Computed values

Compound  Symmetry  Method  Plasma frequency ωp [eV]  rms band velocity at the Fermi level [×10⁵ m/s]  Product of electrical resistivity ρ and carrier mean free path λ [×10⁻¹⁶ Ω m²]  Lowest plasma frequency ωp [eV]  Drude plasma energy (maximum over directions) [eV]  Best-axis ρλ [×10⁻¹⁶ Ω m²]
Hf4 Nb1 Pd3  P4/mmm  r2SCAN  4.39  3.78  10.4  3.05  4.93  8.34
C3 N1 Nb6  R3  r2SCAN  3.21  2.94  15.3  3.00  3.60  12.2